Compound  Space group  System  Functional  Result
Sc2TaNbO8  P2  -  GGA-PBEsol  enthalpy of mixing ΔH_mix from the P2/c end members ScTaO4 and ScNbO4 0.022 meV/atom
Ta3Ge4Si2  C2  (001) surface, 13.4 Å film  MS2  D(E) averaged from about 0.2 eV below to about 0.2 eV above EF 0.613 states/eV per atom